Relaxed structures from a DFT study of these cases:
- a Si dangling bond (backed by three O) with added H near the interface of SiO2 on Si(110) (model 2)
- a Si dangling bond (backed by three O) near the interface of SiO2 on Si(110) (model 2)

They can include metastable forms and reference structures, such as a clean host or a free molecule. Learned potentials proposed many of the starting structures, and made any amorphous part.

A periodic cell (H5O73Si153, charge -1), relaxed in r2SCAN:
231
Lattice="10.8886 0 0 0 11.5491 0 0.126 0.4346 30.8014" pbc="T T T"
O 4.935 9.653 0.049
Si 4.154 6.429 0.436
O 9.393 5.903 0.503
O 9.589 10.384 0.493
O 0.625 4.339 0.562
O 5.985 0.445 0.727
O 5.629 7.024 0.784
H 0.514 7.72 0.812
O 7.522 8.889 1.157
Si 1.322 0.161 1.72
Si 2.721 2.091 1.653
Si 8.487 10.1 1.675
Si 8.214 2.286 1.771
Si 6.78 4.092 1.759
Si 8.363 5.853 1.788
Si 6.795 7.567 1.783
Si 1.483 4.079 1.913
Si 2.553 9.725 1.94
Si 7.013 0.338 1.997
Si 1.272 7.805 2.091
Si 2.76 6.006 2.202
Si 4.121 2.093 3.622
Si 0.035 0.196 3.702
Si 9.593 2.152 3.701
Si 5.473 4.041 3.731
Si 4.141 9.788 3.703
Si 5.511 0.179 3.795
Si 0.101 4.026 3.823
Si 9.545 5.878 3.818
Si 5.556 7.889 3.798
Si 9.568 9.802 3.762
Si 10.816 7.83 3.93
Si 4.188 5.984 3.992
Si 1.413 0.185 5.625
Si 2.8 2.091 5.615
Si 8.215 2.108 5.639
Si 2.784 9.803 5.65
Si 6.833 0.195 5.729
Si 1.447 4.013 5.736
Si 6.816 3.996 5.678
Si 8.165 5.919 5.703
Si 1.41 7.877 5.744
Si 6.873 7.894 5.721
Si 8.202 9.834 5.681
Si 2.77 5.956 5.829
Si 0.06 0.183 7.568
Si 5.482 0.179 7.643
Si 4.114 2.091 7.591
Si 9.573 2.098 7.574
Si 0.05 4.017 7.631
Si 5.475 4.009 7.622
Si 9.569 5.94 7.6
Si 0.034 7.88 7.635
Si 5.491 7.883 7.628
Si 4.119 9.804 7.602
Si 9.577 9.816 7.596
Si 4.141 5.95 7.708
Si 1.395 0.177 9.51
Si 2.756 2.1 9.528
Si 8.215 2.097 9.508
Si 6.848 4.013 9.541
Si 8.211 5.939 9.524
Si 1.396 7.872 9.546
Si 6.858 7.875 9.537
Si 2.756 9.801 9.527
Si 8.216 9.804 9.525
Si 6.851 0.174 9.55
Si 1.397 4.023 9.566
Si 2.759 5.947 9.601
Si 10.92 0.178 11.431
Si 9.564 2.106 11.436
Si 5.479 7.869 11.446
Si 5.48 0.176 11.461
Si 4.123 2.099 11.46
Si 0.047 4.018 11.498
Si 5.49 4.02 11.482
Si 4.126 5.937 11.508
Si 9.56 5.94 11.453
Si 10.924 7.865 11.45
Si 4.122 9.796 11.451
Si 9.566 9.794 11.453
Si 8.194 2.119 13.349
Si 1.418 7.843 13.343
Si 1.408 11.719 13.335
Si 6.845 0.193 13.371
Si 2.789 2.078 13.41
Si 1.412 3.997 13.437
Si 6.821 4.034 13.437
Si 2.775 5.919 13.437
Si 8.193 5.955 13.368
Si 6.809 7.875 13.375
Si 2.754 9.791 13.371
Si 8.173 9.8 13.359
Si 10.943 7.875 15.229
Si 9.575 9.774 15.239
Si 10.919 11.718 15.229
Si 9.544 2.094 15.26
Si 9.576 5.92 15.264
Si 5.415 7.884 15.28
Si 4.102 9.859 15.303
Si 5.537 11.693 15.318
Si 4.135 2.077 15.369
Si 5.47 4.01 15.407
Si 10.927 3.998 15.361
Si 4.07 5.934 15.413
Si 8.152 5.83 17.128
Si 6.825 7.775 17.135
Si 1.461 8.077 17.092
Si 1.297 0.331 17.2
Si 8.184 1.984 17.178
Si 8.366 9.581 17.241
Si 6.96 11.556 17.214
Si 2.735 2.176 17.289
Si 2.627 6.029 17.316
Si 2.809 9.978 17.278
Si 6.765 3.913 17.402
Si 1.302 4.067 17.38
O 0.1 0.582 18.334
O 9.505 9.29 18.434
Si 9.826 1.645 18.818
Si 10.895 8.481 18.829
Si 9.415 5.793 19.078
Si 5.467 7.749 19.05
Si 5.603 11.798 19.099
O 10.613 6.926 19.215
Si 4.316 9.811 19.157
Si 4.008 1.961 19.273
Si 10.689 3.775 19.257
Si 3.918 5.968 19.269
Si 5.294 4.033 19.385
O 0.837 9.248 20.002
O 9.197 0.991 20.19
O 6.581 7.548 20.242
O 6.586 0.624 20.375
H 3.513 9.794 20.403
Si 7.958 6.766 20.622
O 7.768 3.024 20.914
O 1.501 11.673 20.873
Si 7.858 1.407 21.005
O 8.932 7.979 21.093
Si 2.664 1.247 21.17
Si 6.696 4.169 21.342
Si 0.981 10.193 21.325
Si 0.714 3.702 21.423
Si 2.817 5.917 21.4
O 1.381 5.177 21.488
O 1.886 2.594 21.602
O 7.475 5.58 21.634
O 10.382 10.105 21.978
O 2.547 7.347 22.063
Si 9.095 9.14 22.207
O 3.853 5.062 22.289
O 7.753 10.042 22.265
O 3.625 0.745 22.374
O 2.099 9.765 22.417
O 7.876 1.062 22.568
O 10.556 3.473 22.661
O 6.005 3.818 22.778
Si 2.809 8.513 23.15
Si 7.356 11.251 23.276
O 4.433 8.536 23.396
Si 4.885 4.761 23.497
O 9.221 8.292 23.547
O 5.766 11.239 23.522
Si 4.4 0.535 23.794
O 5.504 6.155 24.016
Si 10.845 3.336 24.267
H 4.777 1.817 24.36
O 1.544 3.619 24.424
Si 5.298 7.688 24.515
O 2.119 8.323 24.6
O 8.207 11.163 24.629
O 4.146 3.948 24.68
O 6.789 8.3 24.71
O 10.551 1.847 24.859
Si 8.395 8.005 24.899
O 3.44 11.297 24.867
O 9.932 4.321 25.139
O 2.606 5.905 25.143
Si 2.688 4.324 25.312
O 8.692 6.501 25.283
Si 2.712 7.377 25.803
O 4.346 7.702 25.855
O 9.097 9.036 25.925
Si 8.681 10.574 26.056
Si 9.674 5.56 26.162
Si 10.237 1.531 26.428
Si 3.316 11.371 26.496
O 0.203 6.088 26.637
O 9.904 11.494 26.596
O 2.534 3.857 26.845
O 8.902 2.32 26.87
O 3.135 1.36 26.953
O 2.028 10.548 27.042
O 7.386 10.49 26.995
O 6.446 1.368 27.118
O 4.749 10.867 27.089
O 6.512 6.555 27.197
O 2.029 7.513 27.223
O 0.61 2.037 27.326
O 6.706 3.838 27.256
H 5.589 6.8 27.314
O 8.784 5.265 27.495
Si 2.156 2.472 27.588
Si 7.494 2.479 27.637
Si 6.2 11.388 27.558
H 9.915 7.722 27.72
Si 7.215 5.264 27.842
Si 0.432 7.291 27.901
Si 1.513 10.12 28.55
O 0.702 8.785 28.727
O 6.432 11.351 29.145
O 7.857 2.409 29.238
O 2.498 2.696 29.166
O 0.415 6.271 29.246
O 0.624 11.273 29.296
O 6.934 5.174 29.449
O 2.906 10.177 29.365
O 9.685 4.179 29.846
O 5.106 3.181 29.932
O 4.108 0.842 29.963
O 10.216 1.65 30.2
Si 3.705 2.391 30.222
Si 9.06 2.763 30.291
O 3.539 7.967 30.338
Si 5.801 4.566 30.434
O 4.502 5.543 30.35
Si 10.545 5.45 30.374
Si 5.441 11.572 30.366
Si 3.54 9.548 30.679
Si 10.872 11.804 30.669

A periodic cell (H5O73Si153, charge +1), relaxed in r2SCAN:
231
Lattice="10.8886 0 0 0 11.5491 0 0.126 0.4346 30.8014" pbc="T T T"
Si 4.135 6.312 0.446
O 0.742 4.508 0.486
O 9.372 5.947 0.469
O 9.473 10.419 0.461
O 5.562 7.039 0.739
H 0.563 7.66 0.811
O 5.633 0.033 0.868
O 7.433 8.882 1.107
Si 2.678 2.054 1.648
Si 1.329 0.073 1.662
Si 8.106 2.214 1.681
Si 8.396 10.085 1.671
Si 6.772 4.079 1.775
Si 8.332 5.863 1.779
Si 6.736 7.548 1.758
Si 1.473 4.072 1.898
Si 2.635 9.666 1.861
Si 6.857 0.261 1.954
Si 1.315 7.767 2.098
Si 2.785 5.952 2.251
Si 4.084 2.075 3.629
Si 9.531 2.074 3.623
Si 0.018 0.139 3.65
Si 5.461 4.009 3.746
Si 4.152 9.767 3.693
Si 9.53 9.765 3.731
Si 5.487 0.177 3.837
Si 0.036 3.974 3.761
Si 9.53 5.865 3.794
Si 5.557 7.866 3.8
Si 10.815 7.813 3.908
Si 4.202 5.961 4.031
Si 1.391 0.158 5.596
Si 2.766 2.073 5.613
Si 8.216 2.073 5.621
Si 2.768 9.779 5.63
Si 6.828 0.174 5.749
Si 1.401 3.986 5.694
Si 6.821 3.965 5.678
Si 8.161 5.898 5.694
Si 1.393 7.858 5.739
Si 6.872 7.873 5.723
Si 8.197 9.812 5.68
Si 2.741 5.926 5.832
Si 0.057 0.164 7.558
Si 4.1 2.076 7.586
Si 9.572 2.079 7.563
Si 0.041 4.002 7.62
Si 5.469 3.99 7.621
Si 9.563 5.924 7.598
Si 5.477 7.863 7.624
Si 10.916 7.864 7.638
Si 4.11 9.787 7.589
Si 9.572 9.8 7.598
Si 5.469 0.164 7.654
Si 4.125 5.927 7.709
Si 1.397 0.167 9.503
Si 2.755 2.091 9.531
Si 8.212 2.086 9.503
Si 6.845 4.003 9.543
Si 8.205 5.93 9.524
Si 1.397 7.861 9.549
Si 6.85 7.864 9.536
Si 2.755 9.79 9.524
Si 8.209 9.793 9.529
Si 6.845 0.165 9.559
Si 1.395 4.013 9.56
Si 2.758 5.935 9.613
Si 10.922 0.173 11.429
Si 9.567 2.103 11.434
Si 5.484 0.173 11.475
Si 4.127 2.096 11.464
Si 0.049 4.016 11.497
Si 5.493 4.016 11.49
Si 4.131 5.934 11.522
Si 9.562 5.937 11.454
Si 5.482 7.866 11.454
Si 10.926 7.862 11.457
Si 4.126 9.794 11.452
Si 9.567 9.79 11.459
Si 1.415 11.723 13.337
Si 6.857 0.196 13.386
Si 2.796 2.082 13.415
Si 8.205 2.123 13.356
Si 1.421 4.002 13.44
Si 6.832 4.038 13.445
Si 8.201 5.958 13.376
Si 1.426 7.847 13.352
Si 6.819 7.878 13.383
Si 2.761 9.796 13.378
Si 8.185 9.803 13.376
Si 2.783 5.925 13.456
Si 0.069 7.885 15.245
Si 10.934 11.728 15.237
Si 9.561 2.107 15.268
Si 9.59 5.931 15.275
Si 5.43 7.896 15.294
Si 9.591 9.786 15.26
Si 4.117 9.869 15.312
Si 5.552 11.703 15.337
Si 4.151 2.087 15.373
Si 5.483 4.022 15.42
Si 10.945 4.013 15.372
Si 4.086 5.947 15.437
Si 8.17 5.851 17.144
Si 6.853 7.798 17.147
Si 1.481 8.092 17.11
Si 1.316 0.346 17.207
Si 8.202 1.998 17.19
Si 6.977 11.571 17.241
Si 2.75 2.192 17.29
Si 8.393 9.6 17.274
Si 2.829 9.994 17.291
Si 6.786 3.931 17.415
Si 1.328 4.092 17.395
Si 2.66 6.054 17.362
O 0.127 0.601 18.352
O 9.523 9.307 18.486
Si 9.848 1.661 18.825
Si 10.923 8.499 18.85
Si 9.431 5.823 19.096
Si 5.535 7.795 19.083
Si 5.623 11.817 19.132
Si 4.337 9.83 19.178
Si 4.024 1.984 19.272
Si 10.697 3.801 19.261
Si 3.98 6.02 19.318
O 10.624 6.956 19.266
Si 5.31 4.045 19.402
O 0.877 9.237 20.046
O 9.224 1.001 20.201
O 6.673 7.641 20.271
O 6.601 0.631 20.427
H 3.538 9.794 20.43
Si 7.993 6.774 20.668
O 1.538 11.677 20.889
Si 7.893 1.407 21.023
O 7.8 3.023 20.971
Si 2.671 1.287 21.154
O 8.993 7.884 21.316
Si 1.006 10.21 21.34
Si 0.741 3.764 21.409
Si 6.708 4.161 21.352
O 1.45 5.218 21.475
Si 2.88 5.965 21.453
O 1.856 2.603 21.629
O 7.455 5.585 21.646
O 10.394 10.149 21.976
O 2.582 7.346 22.231
Si 9.146 9.164 22.275
O 7.761 10.004 22.306
O 3.642 0.788 22.363
O 3.87 5.086 22.388
O 2.079 9.787 22.501
O 7.951 1.036 22.591
O 10.613 3.633 22.711
O 6.045 3.834 22.823
Si 2.839 8.575 23.23
Si 7.372 11.246 23.272
Si 4.971 4.819 23.529
O 4.471 8.624 23.474
O 5.788 11.291 23.539
O 9.356 8.523 23.737
Si 4.431 0.612 23.761
O 5.612 6.237 23.991
H 4.799 1.9 24.326
Si 10.979 3.432 24.272
O 1.695 3.622 24.411
Si 5.386 7.749 24.511
O 8.194 11.099 24.658
O 10.625 1.949 24.845
O 4.271 4.098 24.81
O 2.228 8.42 24.755
O 6.847 8.41 24.77
O 3.48 11.388 24.871
Si 8.436 8.098 24.969
O 2.544 5.961 25.224
O 8.646 6.539 25.229
Si 2.767 4.376 25.339
O 10.222 4.474 25.273
Si 2.871 7.4 25.845
O 4.482 7.672 25.898
Si 9.643 5.684 26.149
Si 8.661 10.644 26.111
O 9.098 9.056 26.166
Si 10.276 1.6 26.391
Si 3.361 11.517 26.477
O 10.881 6.637 26.595
O 9.94 11.546 26.562
O 8.927 2.391 26.756
O 3.161 1.499 26.924
O 2.48 3.976 26.881
O 6.466 1.482 27.03
O 2.035 10.711 27.031
O 7.408 10.612 27.1
O 4.749 10.986 27.142
O 6.799 3.962 27.174
O 0.624 2.07 27.342
O 6.643 6.698 27.341
H 10.367 9.007 27.278
H 5.71 6.932 27.365
O 2.292 7.441 27.38
O 8.863 5.393 27.537
Si 2.157 2.564 27.605
Si 7.537 2.573 27.553
Si 6.204 11.545 27.588
Si 7.271 5.332 27.899
Si 0.768 7.203 27.864
O 0.255 8.88 27.913
Si 1.263 10.245 28.363
O 7.947 2.485 29.131
O 2.497 2.776 29.175
O 0.358 6.473 29.223
O 0.288 11.207 29.168
O 6.402 11.637 29.175
O 2.291 9.68 29.4
O 6.957 5.104 29.475
O 9.783 4.225 29.815
O 3.91 0.775 29.897
O 5.146 3.052 29.976
O 10.266 1.711 30.217
Si 3.672 2.362 30.244
O 4.845 9.922 30.179
Si 9.09 2.815 30.26
O 3.43 7.744 30.291
Si 5.249 11.475 30.264
O 4.512 5.429 30.351
Si 10.555 5.517 30.399
Si 5.819 4.471 30.465
Si 3.384 9.339 30.538
Si 10.784 11.799 30.662

A periodic cell (H5O73Si153, net moment 1 μB), relaxed in r2SCAN:
231
Lattice="10.8886 0 0 0 11.5491 0 0.126 0.4346 30.8014" pbc="T T T"
Si 4.131 6.378 0.431
O 0.708 4.453 0.509
O 9.39 5.934 0.466
O 9.516 10.407 0.49
O 5.765 0.247 0.837
O 5.581 7.042 0.759
H 0.553 7.708 0.812
O 7.447 8.911 1.14
Si 2.698 2.071 1.647
Si 1.323 0.113 1.679
Si 8.155 2.265 1.724
Si 8.427 10.105 1.684
Si 6.773 4.101 1.763
Si 8.349 5.874 1.764
Si 6.756 7.566 1.762
Si 1.482 4.08 1.901
Si 2.615 9.706 1.903
Si 6.93 0.319 1.992
Si 1.308 7.799 2.098
Si 2.776 5.982 2.228
Si 4.1 2.088 3.626
Si 0.027 0.169 3.668
Si 9.56 2.115 3.659
Si 5.467 4.029 3.738
Si 4.157 9.784 3.706
Si 9.544 9.788 3.749
Si 5.502 0.188 3.836
Si 0.065 4.004 3.785
Si 9.537 5.88 3.793
Si 5.56 7.878 3.801
Si 10.817 7.829 3.914
Si 4.196 5.976 4.014
Si 1.401 0.173 5.606
Si 2.78 2.086 5.614
Si 8.218 2.092 5.632
Si 2.778 9.794 5.642
Si 1.42 4.003 5.711
Si 6.82 3.983 5.677
Si 8.166 5.91 5.693
Si 1.401 7.87 5.741
Si 6.874 7.884 5.724
Si 8.199 9.824 5.687
Si 6.834 0.188 5.754
Si 2.753 5.942 5.831
Si 0.059 0.173 7.563
Si 4.105 2.084 7.59
Si 9.573 2.088 7.571
Si 0.046 4.009 7.626
Si 5.472 3.999 7.621
Si 9.566 5.931 7.597
Si 0.031 7.871 7.637
Si 5.483 7.872 7.628
Si 4.114 9.795 7.599
Si 9.575 9.807 7.602
Si 5.474 0.172 7.658
Si 4.131 5.938 7.71
Si 1.396 0.169 9.508
Si 2.755 2.093 9.533
Si 8.213 2.089 9.508
Si 6.846 4.005 9.543
Si 8.207 5.931 9.523
Si 1.396 7.863 9.549
Si 6.853 7.866 9.539
Si 2.755 9.792 9.529
Si 8.211 9.796 9.532
Si 6.847 0.168 9.562
Si 1.396 4.016 9.566
Si 2.759 5.938 9.61
Si 10.92 0.171 11.431
Si 9.564 2.1 11.438
Si 5.481 0.17 11.476
Si 4.124 2.093 11.467
Si 0.047 4.012 11.502
Si 5.491 4.013 11.488
Si 4.128 5.93 11.52
Si 9.56 5.933 11.454
Si 5.48 7.862 11.454
Si 10.924 7.858 11.456
Si 4.123 9.79 11.456
Si 9.565 9.787 11.461
Si 1.411 11.714 13.338
Si 2.791 2.073 13.418
Si 8.199 2.115 13.356
Si 1.415 3.993 13.445
Si 6.825 4.029 13.443
Si 8.196 5.949 13.373
Si 1.42 7.838 13.35
Si 6.813 7.87 13.384
Si 2.756 9.786 13.378
Si 8.178 9.795 13.374
Si 6.85 11.737 13.386
Si 2.778 5.915 13.453
Si 10.949 7.871 15.239
Si 10.927 11.715 15.236
Si 9.552 2.092 15.268
Si 9.582 5.916 15.271
Si 5.42 7.881 15.293
Si 9.582 9.773 15.256
Si 4.107 9.855 15.312
Si 5.542 11.69 15.335
Si 4.139 2.074 15.379
Si 5.474 4.007 15.415
Si 10.935 3.997 15.377
Si 4.075 5.931 15.433
Si 8.156 5.83 17.133
Si 6.839 7.778 17.146
Si 1.472 8.072 17.102
Si 1.307 0.329 17.207
Si 8.19 1.979 17.185
Si 6.962 11.554 17.237
Si 2.74 2.176 17.3
Si 8.379 9.582 17.266
Si 2.818 9.975 17.29
Si 6.773 3.91 17.408
Si 1.309 4.069 17.405
Si 2.642 6.029 17.352
O 0.113 0.58 18.345
O 9.513 9.286 18.468
Si 9.832 1.637 18.823
Si 10.909 8.473 18.839
Si 9.414 5.795 19.083
Si 5.505 7.764 19.073
Si 5.605 11.799 19.128
O 10.614 6.924 19.234
Si 4.324 9.809 19.174
Si 4.008 1.966 19.288
Si 10.674 3.772 19.274
Si 3.956 5.987 19.305
Si 5.304 4.027 19.394
O 0.867 9.211 20.026
O 9.207 0.968 20.191
O 6.627 7.584 20.267
O 6.587 0.614 20.413
H 3.524 9.774 20.425
Si 7.975 6.754 20.648
O 7.795 3.001 20.94
O 1.534 11.644 20.879
Si 7.879 1.383 21.019
Si 2.654 1.259 21.178
O 8.966 7.907 21.219
Si 6.711 4.141 21.34
Si 0.991 10.179 21.329
Si 0.704 3.732 21.437
O 1.416 5.186 21.447
Si 2.856 5.914 21.438
O 1.818 2.567 21.633
O 7.47 5.558 21.637
O 10.376 10.126 21.946
O 2.575 7.299 22.201
Si 9.121 9.144 22.24
O 3.832 4.995 22.345
O 7.751 10.007 22.279
O 3.621 0.761 22.386
O 2.065 9.735 22.472
O 7.929 1.03 22.584
O 10.593 3.627 22.744
O 6.031 3.795 22.791
Si 2.818 8.524 23.215
Si 7.375 11.23 23.281
O 4.447 8.593 23.431
Si 4.936 4.763 23.497
O 5.785 11.268 23.532
O 9.321 8.426 23.655
Si 4.422 0.569 23.786
O 5.562 6.191 23.916
H 4.788 1.859 24.346
Si 10.957 3.421 24.316
O 1.685 3.537 24.418
Si 5.355 7.701 24.46
H 0.538 10.748 24.496
O 8.216 11.093 24.642
O 6.819 8.346 24.68
O 2.205 8.351 24.723
O 4.257 4.041 24.782
O 10.546 1.951 24.872
Si 8.411 8.049 24.921
O 3.485 11.332 24.886
O 2.523 5.894 25.173
O 8.634 6.49 25.2
Si 2.755 4.316 25.332
O 10.27 4.497 25.321
Si 2.837 7.329 25.828
O 4.458 7.603 25.844
O 9.033 9.002 26.078
Si 8.67 10.576 26.099
Si 9.663 5.726 26.172
Si 10.236 1.573 26.425
Si 3.332 11.446 26.5
O 10.856 6.708 26.626
O 9.894 11.533 26.588
O 8.911 2.39 26.834
O 3.139 1.44 26.929
O 2.5 3.921 26.877
O 2.014 10.639 27.018
O 7.375 10.579 27.041
O 6.44 1.467 27.073
O 6.777 3.948 27.212
O 4.737 10.95 27.166
O 0.608 2.051 27.343
O 6.608 6.68 27.296
H 5.668 6.884 27.256
O 2.305 7.347 27.355
O 8.85 5.4 27.538
Si 2.146 2.515 27.603
Si 7.507 2.558 27.602
Si 6.201 11.504 27.582
Si 7.263 5.341 27.883
Si 0.757 7.282 27.908
O 0.433 8.831 28.241
Si 1.33 10.165 28.425
O 7.888 2.481 29.195
O 2.49 2.731 29.177
O 0.392 6.365 29.201
O 0.395 11.212 29.218
O 6.454 11.562 29.166
O 2.587 9.992 29.389
O 6.954 5.156 29.472
O 9.754 4.204 29.822
O 4.009 0.802 29.92
O 5.125 3.124 29.95
O 10.231 1.684 30.212
Si 3.691 2.372 30.231
Si 9.075 2.801 30.276
O 4.503 5.497 30.337
O 3.451 7.861 30.311
Si 5.354 11.532 30.314
Si 5.807 4.529 30.444
Si 10.561 5.491 30.374
O 4.987 9.978 30.473
Si 3.465 9.455 30.6
Si 10.811 11.795 30.656

A periodic cell (H5O73Si153, net moment 1 μB), relaxed in r2SCAN:
231
Lattice="10.8886 0 0 0 11.5491 0 0.126 0.4346 30.8014" pbc="T T T"
Si 4.121 6.336 0.443
O 0.711 4.462 0.485
O 9.36 5.927 0.463
O 9.474 10.403 0.466
O 5.563 7.029 0.746
O 5.705 0.14 0.85
H 0.543 7.668 0.81
O 7.427 8.886 1.12
Si 1.313 0.076 1.675
Si 2.676 2.045 1.657
Si 8.123 2.226 1.714
Si 8.404 10.078 1.686
Si 6.766 4.08 1.781
Si 8.328 5.861 1.783
Si 6.732 7.548 1.77
Si 1.464 4.063 1.896
Si 2.614 9.67 1.886
Si 6.892 0.277 1.991
Si 1.298 7.767 2.098
Si 2.768 5.951 2.239
Si 4.08 2.067 3.635
Si 9.54 2.082 3.65
Si 10.9 0.137 3.666
Si 5.452 4.004 3.749
Si 4.141 9.763 3.707
Si 9.528 9.758 3.742
Si 5.484 0.168 3.846
Si 0.045 3.975 3.777
Si 9.526 5.857 3.797
Si 5.545 7.859 3.805
Si 10.81 7.806 3.918
Si 4.186 5.954 4.024
Si 1.39 0.156 5.607
Si 2.762 2.067 5.622
Si 8.205 2.069 5.631
Si 2.761 9.776 5.645
Si 1.406 3.986 5.704
Si 6.815 3.964 5.679
Si 8.155 5.889 5.696
Si 1.395 7.854 5.747
Si 6.866 7.864 5.724
Si 8.188 9.802 5.686
Si 6.825 0.168 5.755
Si 2.74 5.922 5.838
Si 0.052 0.161 7.562
Si 4.101 2.074 7.588
Si 9.567 2.08 7.566
Si 0.04 3.998 7.624
Si 5.47 3.986 7.624
Si 9.562 5.925 7.596
Si 5.478 7.859 7.628
Si 10.917 7.86 7.642
Si 4.109 9.784 7.594
Si 9.568 9.797 7.599
Si 5.471 0.159 7.66
Si 4.126 5.926 7.711
Si 1.4 0.168 9.498
Si 2.752 2.09 9.529
Si 8.211 2.088 9.505
Si 6.85 4.007 9.542
Si 8.205 5.931 9.524
Si 1.402 7.864 9.547
Si 6.856 7.867 9.534
Si 2.754 9.789 9.526
Si 8.207 9.794 9.53
Si 6.852 0.17 9.559
Si 1.4 4.016 9.558
Si 2.757 5.936 9.614
Si 10.928 0.176 11.425
Si 9.573 2.109 11.43
Si 9.568 5.942 11.444
Si 4.131 9.803 11.448
Si 5.489 0.179 11.473
Si 4.129 2.103 11.459
Si 0.056 4.02 11.495
Si 5.497 4.021 11.486
Si 4.135 5.942 11.515
Si 5.488 7.872 11.451
Si 10.933 7.866 11.454
Si 9.572 9.796 11.454
Si 8.211 2.131 13.348
Si 1.437 7.859 13.344
Si 1.423 11.732 13.329
Si 6.865 0.206 13.379
Si 2.8 2.09 13.41
Si 1.43 4.012 13.434
Si 6.841 4.046 13.434
Si 2.788 5.933 13.448
Si 8.206 5.965 13.362
Si 6.83 7.889 13.375
Si 2.766 9.805 13.372
Si 8.19 9.812 13.37
Si 0.078 7.894 15.236
Si 10.942 11.738 15.23
Si 9.568 2.117 15.257
Si 9.596 5.943 15.258
Si 5.437 7.907 15.283
Si 9.597 9.796 15.253
Si 4.124 9.879 15.302
Si 5.558 11.714 15.327
Si 4.155 2.098 15.364
Si 5.49 4.031 15.407
Si 10.95 4.023 15.365
Si 4.093 5.958 15.426
Si 8.171 5.86 17.119
Si 6.856 7.809 17.136
Si 1.488 8.103 17.099
Si 1.322 0.356 17.197
Si 8.207 2.005 17.177
Si 6.979 11.581 17.232
Si 2.754 2.202 17.281
Si 2.663 6.062 17.348
Si 8.397 9.609 17.265
Si 2.835 10.005 17.281
Si 6.795 3.939 17.401
Si 1.333 4.101 17.388
O 0.134 0.607 18.35
O 9.522 9.313 18.486
Si 9.849 1.664 18.81
Si 10.922 8.499 18.834
Si 5.623 0.271 19.122
Si 9.429 5.822 19.065
Si 5.535 7.8 19.071
Si 4.336 9.836 19.17
Si 4.019 1.986 19.267
Si 10.693 3.804 19.25
Si 3.982 6.022 19.303
O 10.619 6.957 19.256
Si 5.314 4.047 19.385
O 0.863 9.231 20.049
O 9.227 1.001 20.193
O 6.666 7.637 20.269
O 6.599 0.63 20.428
H 3.538 9.803 20.425
Si 7.987 6.76 20.637
O 1.526 11.675 20.896
Si 7.895 1.404 21.01
O 7.805 3.019 20.979
Si 2.661 1.288 21.15
Si 6.707 4.16 21.333
O 8.991 7.87 21.295
Si 0.991 10.209 21.333
Si 0.727 3.766 21.403
Si 2.875 5.957 21.429
O 1.44 5.218 21.464
O 1.835 2.598 21.627
O 7.461 5.581 21.638
O 10.372 10.15 21.971
O 2.577 7.34 22.208
Si 9.127 9.159 22.23
O 7.731 9.983 22.274
O 3.62 0.788 22.374
O 3.849 5.068 22.377
O 2.041 9.775 22.51
O 7.955 1.015 22.581
O 10.617 3.654 22.728
O 6.041 3.83 22.806
Si 2.801 8.556 23.226
Si 7.347 11.229 23.234
Si 4.956 4.803 23.507
O 4.434 8.624 23.473
O 5.772 11.282 23.53
O 9.317 8.507 23.707
Si 4.405 0.595 23.771
O 5.595 6.23 23.956
H 4.783 1.876 24.346
Si 0.105 3.432 24.282
O 1.715 3.543 24.418
Si 5.324 7.723 24.499
O 8.184 11.031 24.618
O 2.182 8.371 24.741
O 4.28 4.088 24.802
O 6.801 8.387 24.756
O 10.576 1.965 24.853
Si 8.359 8.005 24.86
O 3.468 11.354 24.874
O 2.5 5.911 25.185
O 8.622 6.484 25.191
Si 2.771 4.336 25.336
O 10.302 4.508 25.305
Si 2.815 7.344 25.837
O 4.432 7.625 25.878
O 9.044 9.024 26.119
Si 8.619 10.698 26.099
Si 9.652 5.695 26.163
Si 10.265 1.619 26.407
Si 3.321 11.47 26.487
O 9.897 11.558 26.549
O 10.772 6.777 26.611
H 9.849 8.745 26.616
O 8.92 2.402 26.795
O 3.153 1.462 26.921
O 2.506 3.943 26.881
O 6.487 1.434 27.029
O 1.995 10.677 27.014
O 7.362 10.551 27.053
O 4.728 10.95 27.14
O 6.771 3.925 27.196
O 0.626 2.065 27.336
O 6.621 6.658 27.292
H 5.7 6.91 27.408
O 2.263 7.348 27.363
O 8.839 5.367 27.515
Si 2.167 2.536 27.614
Si 7.52 2.547 27.591
Si 6.176 11.506 27.589
Si 7.251 5.306 27.896
Si 0.726 7.284 27.908
O 0.323 8.867 28.054
Si 1.274 10.174 28.394
O 7.911 2.459 29.166
O 2.499 2.74 29.18
O 0.336 6.399 29.194
O 0.333 11.197 29.193
O 6.426 11.576 29.163
O 2.469 9.853 29.375
O 6.942 5.119 29.47
O 9.747 4.2 29.809
O 3.97 0.777 29.896
O 5.131 3.081 29.963
O 10.241 1.683 30.201
Si 3.683 2.35 30.256
Si 9.075 2.792 30.286
O 4.503 5.46 30.335
O 3.432 7.794 30.296
O 4.925 9.93 30.328
Si 5.303 11.488 30.3
Si 10.536 5.488 30.39
Si 5.803 4.491 30.473
Si 3.421 9.389 30.576
Si 10.788 11.782 30.664
